Relaxed structures from a DFT study of an ordered alloy with Cd on 1 of 16 W sites in W (Im-3m); neutral W15Cd cell of symmetry Pm-3m, in tension along [100]

They can include metastable forms, forms that only their symmetry keeps from distorting, and reference structures, such as a clean host or a free molecule. Many lattices were held, and may come from another functional.

The crystal with its guest (W15Cd), relaxed in r2SCAN with the lattice free:
{"group": "Pm-3m", "cell": {"a": 6.358}, "sites": [["Cd", "1a", 0, 0, 0], ["W", "1b", 0.5, 0.5, 0.5], ["W", "3c", 0, 0.5, 0.5], ["W", "3d", 0, 0, 0.5], ["W", "8g", 0.2539, 0.2539, 0.2539]]}

The crystal with its guest (W15Cd), relaxed in r2SCAN with its tensile strain held at 1% and its other strains free:
{"group": "P4/mmm", "cell": {"a": 6.339, "c": 6.422}, "sites": [["Cd", "1a", 0, 0, 0], ["W", "1b", 0, 0, 0.5], ["W", "1c", 0.5, 0.5, 0], ["W", "1d", 0.5, 0.5, 0.5], ["W", "2e", 0, 0.5, 0.5], ["W", "2f", 0, 0.5, 0], ["W", "8r", 0.2538, 0.2538, 0.2543]]}

The crystal with its guest (W15Cd), relaxed in r2SCAN with its tensile strain held at 2.5% and its other strains free:
{"group": "P4/mmm", "cell": {"a": 6.312, "c": 6.517}, "sites": [["Cd", "1a", 0, 0, 0], ["W", "1b", 0, 0, 0.5], ["W", "1c", 0.5, 0.5, 0], ["W", "1d", 0.5, 0.5, 0.5], ["W", "2e", 0, 0.5, 0.5], ["W", "2f", 0, 0.5, 0], ["W", "8r", 0.2536, 0.2536, 0.2548]]}

The crystal with its guest (W15Cd), relaxed in r2SCAN with its tensile strain held at 5% and its other strains free:
{"group": "P4/mmm", "cell": {"a": 6.266, "c": 6.676}, "sites": [["Cd", "1a", 0, 0, 0], ["W", "1b", 0, 0, 0.5], ["W", "1c", 0.5, 0.5, 0], ["W", "1d", 0.5, 0.5, 0.5], ["W", "2e", 0, 0.5, 0.5], ["W", "2f", 0, 0.5, 0], ["W", "8r", 0.2533, 0.2533, 0.2556]]}

The crystal with its guest (W15Cd), relaxed in r2SCAN with its tensile strain held at 7.5% and its other strains free:
{"group": "P4/mmm", "cell": {"a": 6.217, "c": 6.835}, "sites": [["Cd", "1a", 0, 0, 0], ["W", "1b", 0, 0, 0.5], ["W", "1c", 0.5, 0.5, 0], ["W", "1d", 0.5, 0.5, 0.5], ["W", "2e", 0, 0.5, 0.5], ["W", "2f", 0, 0.5, 0], ["W", "8r", 0.2528, 0.2528, 0.2568]]}

The crystal with its guest (W15Cd), relaxed in r2SCAN with its tensile strain held at 10% and its other strains free:
{"group": "P4/mmm", "cell": {"a": 6.163, "c": 6.994}, "sites": [["Cd", "1a", 0, 0, 0], ["W", "1b", 0, 0, 0.5], ["W", "1c", 0.5, 0.5, 0], ["W", "1d", 0.5, 0.5, 0.5], ["W", "2e", 0, 0.5, 0.5], ["W", "2f", 0, 0.5, 0], ["W", "8r", 0.2521, 0.2521, 0.2579]]}

The crystal with its guest (W15Cd), relaxed in r2SCAN with its tensile strain held at 12.5% and its other strains free:
{"group": "P4/mmm", "cell": {"a": 6.106, "c": 7.153}, "sites": [["Cd", "1a", 0, 0, 0], ["W", "1b", 0, 0, 0.5], ["W", "1c", 0.5, 0.5, 0], ["W", "1d", 0.5, 0.5, 0.5], ["W", "2e", 0, 0.5, 0.5], ["W", "2f", 0, 0.5, 0], ["W", "8r", 0.2515, 0.2515, 0.2591]]}

The crystal with its guest (W15Cd), relaxed in r2SCAN with its tensile strain held at 15% and its other strains free:
{"group": "P4/mmm", "cell": {"a": 6.047, "c": 7.312}, "sites": [["Cd", "1a", 0, 0, 0], ["W", "1b", 0, 0, 0.5], ["W", "1c", 0.5, 0.5, 0], ["W", "1d", 0.5, 0.5, 0.5], ["W", "2e", 0, 0.5, 0.5], ["W", "2f", 0, 0.5, 0], ["W", "8r", 0.2509, 0.2509, 0.2602]]}

The crystal with its guest (W15Cd), relaxed in r2SCAN with its tensile strain held at 20% and its other strains free:
{"group": "P4/mmm", "cell": {"a": 5.917, "c": 7.63}, "sites": [["Cd", "1a", 0, 0, 0], ["W", "1b", 0, 0, 0.5], ["W", "1c", 0.5, 0.5, 0], ["W", "1d", 0.5, 0.5, 0.5], ["W", "2e", 0, 0.5, 0.5], ["W", "2f", 0, 0.5, 0], ["W", "8r", 0.2511, 0.2511, 0.2571]]}

The crystal with its guest (W15Cd), relaxed in r2SCAN with its tensile strain held at 18.75% and its other strains free:
{"group": "P4/mmm", "cell": {"a": 5.959, "c": 7.55}, "sites": [["Cd", "1a", 0, 0, 0], ["W", "1b", 0, 0, 0.5], ["W", "1c", 0.5, 0.5, 0], ["W", "1d", 0.5, 0.5, 0.5], ["W", "2e", 0, 0.5, 0.5], ["W", "2f", 0, 0.5, 0], ["W", "8r", 0.2507, 0.2507, 0.26]]}

The crystal with its guest (W15Cd), relaxed in r2SCAN with its tensile strain held at 17.5% and its other strains free:
{"group": "P4/mmm", "cell": {"a": 5.991, "c": 7.471}, "sites": [["Cd", "1a", 0, 0, 0], ["W", "1b", 0, 0, 0.5], ["W", "1c", 0.5, 0.5, 0], ["W", "1d", 0.5, 0.5, 0.5], ["W", "2e", 0, 0.5, 0.5], ["W", "2f", 0, 0.5, 0], ["W", "8r", 0.2506, 0.2506, 0.2607]]}

The crystal with its guest (W15Cd), relaxed in PBEsol with the lattice free:
{"group": "Pm-3m", "cell": {"a": 6.33}, "sites": [["Cd", "1a", 0, 0, 0], ["W", "1b", 0.5, 0.5, 0.5], ["W", "3c", 0, 0.5, 0.5], ["W", "3d", 0, 0, 0.5], ["W", "8g", 0.2539, 0.2539, 0.2539]]}

The crystal with its guest (W15Cd), relaxed in PBEsol with its tensile strain held at 1% and its other strains free:
{"group": "P4/mmm", "cell": {"a": 6.311, "c": 6.393}, "sites": [["Cd", "1a", 0, 0, 0], ["W", "1b", 0, 0, 0.5], ["W", "1c", 0.5, 0.5, 0], ["W", "1d", 0.5, 0.5, 0.5], ["W", "2e", 0, 0.5, 0.5], ["W", "2f", 0, 0.5, 0], ["W", "8r", 0.2538, 0.2538, 0.2543]]}

The crystal with its guest (W15Cd), relaxed in PBEsol with its tensile strain held at 2.5% and its other strains free:
{"group": "P4/mmm", "cell": {"a": 6.282, "c": 6.488}, "sites": [["Cd", "1a", 0, 0, 0], ["W", "1b", 0, 0, 0.5], ["W", "1c", 0.5, 0.5, 0], ["W", "1d", 0.5, 0.5, 0.5], ["W", "2e", 0, 0.5, 0.5], ["W", "2f", 0, 0.5, 0], ["W", "8r", 0.2536, 0.2536, 0.2548]]}

The crystal with its guest (W15Cd), relaxed in PBEsol with its tensile strain held at 5% and its other strains free:
{"group": "P4/mmm", "cell": {"a": 6.235, "c": 6.647}, "sites": [["Cd", "1a", 0, 0, 0], ["W", "1b", 0, 0, 0.5], ["W", "1c", 0.5, 0.5, 0], ["W", "1d", 0.5, 0.5, 0.5], ["W", "2e", 0, 0.5, 0.5], ["W", "2f", 0, 0.5, 0], ["W", "8r", 0.2533, 0.2533, 0.2556]]}

The crystal with its guest (W15Cd), relaxed in PBEsol with its tensile strain held at 7.5% and its other strains free:
{"group": "P4/mmm", "cell": {"a": 6.185, "c": 6.805}, "sites": [["Cd", "1a", 0, 0, 0], ["W", "1b", 0, 0, 0.5], ["W", "1c", 0.5, 0.5, 0], ["W", "1d", 0.5, 0.5, 0.5], ["W", "2e", 0, 0.5, 0.5], ["W", "2f", 0, 0.5, 0], ["W", "8r", 0.2528, 0.2528, 0.2566]]}

The crystal with its guest (W15Cd), relaxed in PBEsol with its tensile strain held at 10% and its other strains free:
{"group": "P4/mmm", "cell": {"a": 6.13, "c": 6.963}, "sites": [["Cd", "1a", 0, 0, 0], ["W", "1b", 0, 0, 0.5], ["W", "1c", 0.5, 0.5, 0], ["W", "1d", 0.5, 0.5, 0.5], ["W", "2e", 0, 0.5, 0.5], ["W", "2f", 0, 0.5, 0], ["W", "8r", 0.2522, 0.2522, 0.2578]]}

The crystal with its guest (W15Cd), relaxed in PBEsol with its tensile strain held at 15% and its other strains free:
{"group": "P4/mmm", "cell": {"a": 6.011, "c": 7.28}, "sites": [["Cd", "1a", 0, 0, 0], ["W", "1b", 0, 0, 0.5], ["W", "1c", 0.5, 0.5, 0], ["W", "1d", 0.5, 0.5, 0.5], ["W", "2e", 0, 0.5, 0.5], ["W", "2f", 0, 0.5, 0], ["W", "8r", 0.251, 0.251, 0.2597]]}

The crystal with its guest (W15Cd), relaxed in PBEsol with its tensile strain held at 17.5% and its other strains free:
{"group": "P4/mmm", "cell": {"a": 5.95, "c": 7.438}, "sites": [["Cd", "1a", 0, 0, 0], ["W", "1b", 0, 0, 0.5], ["W", "1c", 0.5, 0.5, 0], ["W", "1d", 0.5, 0.5, 0.5], ["W", "2e", 0, 0.5, 0.5], ["W", "2f", 0, 0.5, 0], ["W", "8r", 0.251, 0.251, 0.2592]]}

The crystal with its guest (W15Cd), relaxed in PBEsol with its tensile strain held at 12.5% and its other strains free:
{"group": "P4/mmm", "cell": {"a": 6.071, "c": 7.121}, "sites": [["Cd", "1a", 0, 0, 0], ["W", "1b", 0, 0, 0.5], ["W", "1c", 0.5, 0.5, 0], ["W", "1d", 0.5, 0.5, 0.5], ["W", "2e", 0, 0.5, 0.5], ["W", "2f", 0, 0.5, 0], ["W", "8r", 0.2515, 0.2515, 0.2588]]}

The crystal with its guest (W15Cd), relaxed in RPBE with the lattice free:
{"group": "Pm-3m", "cell": {"a": 6.419}, "sites": [["Cd", "1a", 0, 0, 0], ["W", "1b", 0.5, 0.5, 0.5], ["W", "3c", 0, 0.5, 0.5], ["W", "3d", 0, 0, 0.5], ["W", "8g", 0.2541, 0.2541, 0.2541]]}

The crystal with its guest (W15Cd), relaxed in RPBE with its tensile strain held at 1% and its other strains free:
{"group": "P4/mmm", "cell": {"a": 6.399, "c": 6.483}, "sites": [["Cd", "1a", 0, 0, 0], ["W", "1b", 0, 0, 0.5], ["W", "1c", 0.5, 0.5, 0], ["W", "1d", 0.5, 0.5, 0.5], ["W", "2e", 0, 0.5, 0.5], ["W", "2f", 0, 0.5, 0], ["W", "8r", 0.254, 0.254, 0.2545]]}

The crystal with its guest (W15Cd), relaxed in RPBE with its tensile strain held at 2.5% and its other strains free:
{"group": "P4/mmm", "cell": {"a": 6.371, "c": 6.579}, "sites": [["Cd", "1a", 0, 0, 0], ["W", "1b", 0, 0, 0.5], ["W", "1c", 0.5, 0.5, 0], ["W", "1d", 0.5, 0.5, 0.5], ["W", "2e", 0, 0.5, 0.5], ["W", "2f", 0, 0.5, 0], ["W", "8r", 0.2538, 0.2538, 0.255]]}

The crystal with its guest (W15Cd), relaxed in RPBE with its tensile strain held at 5% and its other strains free:
{"group": "P4/mmm", "cell": {"a": 6.324, "c": 6.74}, "sites": [["Cd", "1a", 0, 0, 0], ["W", "1b", 0, 0, 0.5], ["W", "1c", 0.5, 0.5, 0], ["W", "1d", 0.5, 0.5, 0.5], ["W", "2e", 0, 0.5, 0.5], ["W", "2f", 0, 0.5, 0], ["W", "8r", 0.2535, 0.2535, 0.2559]]}

The crystal with its guest (W15Cd), relaxed in RPBE with its tensile strain held at 7.5% and its other strains free:
{"group": "P4/mmm", "cell": {"a": 6.273, "c": 6.9}, "sites": [["Cd", "1a", 0, 0, 0], ["W", "1b", 0, 0, 0.5], ["W", "1c", 0.5, 0.5, 0], ["W", "1d", 0.5, 0.5, 0.5], ["W", "2e", 0, 0.5, 0.5], ["W", "2f", 0, 0.5, 0], ["W", "8r", 0.253, 0.253, 0.257]]}

The crystal with its guest (W15Cd), relaxed in RPBE with its tensile strain held at 10% and its other strains free:
{"group": "P4/mmm", "cell": {"a": 6.218, "c": 7.06}, "sites": [["Cd", "1a", 0, 0, 0], ["W", "1b", 0, 0, 0.5], ["W", "1c", 0.5, 0.5, 0], ["W", "1d", 0.5, 0.5, 0.5], ["W", "2e", 0, 0.5, 0.5], ["W", "2f", 0, 0.5, 0], ["W", "8r", 0.2524, 0.2524, 0.2583]]}

The crystal with its guest (W15Cd), relaxed in RPBE with its tensile strain held at 12.5% and its other strains free:
{"group": "P4/mmm", "cell": {"a": 6.158, "c": 7.221}, "sites": [["Cd", "1a", 0, 0, 0], ["W", "1b", 0, 0, 0.5], ["W", "1c", 0.5, 0.5, 0], ["W", "1d", 0.5, 0.5, 0.5], ["W", "2e", 0, 0.5, 0.5], ["W", "2f", 0, 0.5, 0], ["W", "8r", 0.2516, 0.2516, 0.2597]]}

The crystal with its guest (W15Cd), relaxed in RPBE with its tensile strain held at 15% and its other strains free:
{"group": "P4/mmm", "cell": {"a": 6.1, "c": 7.381}, "sites": [["Cd", "1a", 0, 0, 0], ["W", "1b", 0, 0, 0.5], ["W", "1c", 0.5, 0.5, 0], ["W", "1d", 0.5, 0.5, 0.5], ["W", "2e", 0, 0.5, 0.5], ["W", "2f", 0, 0.5, 0], ["W", "8r", 0.2511, 0.2511, 0.2608]]}

The crystal with its guest (W15Cd), relaxed in RPBE with its tensile strain held at 20% and its other strains free:
{"group": "P4/mmm", "cell": {"a": 5.963, "c": 7.702}, "sites": [["Cd", "1a", 0, 0, 0], ["W", "1b", 0, 0, 0.5], ["W", "1c", 0.5, 0.5, 0], ["W", "1d", 0.5, 0.5, 0.5], ["W", "2e", 0, 0.5, 0.5], ["W", "2f", 0, 0.5, 0], ["W", "8r", 0.2514, 0.2514, 0.2566]]}

The crystal with its guest (W15Cd), relaxed in RPBE with its tensile strain held at 18.75% and its other strains free:
{"group": "P4/mmm", "cell": {"a": 6.007, "c": 7.622}, "sites": [["Cd", "1a", 0, 0, 0], ["W", "1b", 0, 0, 0.5], ["W", "1c", 0.5, 0.5, 0], ["W", "1d", 0.5, 0.5, 0.5], ["W", "2e", 0, 0.5, 0.5], ["W", "2f", 0, 0.5, 0], ["W", "8r", 0.2511, 0.2511, 0.2598]]}

The crystal with its guest (W15Cd), relaxed in RPBE with its tensile strain held at 18.12% and its other strains free:
{"group": "P4/mmm", "cell": {"a": 6.027, "c": 7.582}, "sites": [["Cd", "1a", 0, 0, 0], ["W", "1b", 0, 0, 0.5], ["W", "1c", 0.5, 0.5, 0], ["W", "1d", 0.5, 0.5, 0.5], ["W", "2e", 0, 0.5, 0.5], ["W", "2f", 0, 0.5, 0], ["W", "8r", 0.251, 0.251, 0.261]]}

The crystal with its guest (W15Cd), relaxed in RPBE with its tensile strain held at 16.37% and its other strains free:
{"group": "P4/mmm", "cell": {"a": 6.068, "c": 7.469}, "sites": [["Cd", "1a", 0, 0, 0], ["W", "1b", 0, 0, 0.5], ["W", "1c", 0.5, 0.5, 0], ["W", "1d", 0.5, 0.5, 0.5], ["W", "2e", 0, 0.5, 0.5], ["W", "2f", 0, 0.5, 0], ["W", "8r", 0.251, 0.251, 0.2611]]}

The crystal with its guest (W15Cd), relaxed in RPBE with its tensile strain held at 17.5% and its other strains free:
{"group": "P4/mmm", "cell": {"a": 6.041, "c": 7.542}, "sites": [["Cd", "1a", 0, 0, 0], ["W", "1b", 0, 0, 0.5], ["W", "1c", 0.5, 0.5, 0], ["W", "1d", 0.5, 0.5, 0.5], ["W", "2e", 0, 0.5, 0.5], ["W", "2f", 0, 0.5, 0], ["W", "8r", 0.251, 0.251, 0.2611]]}
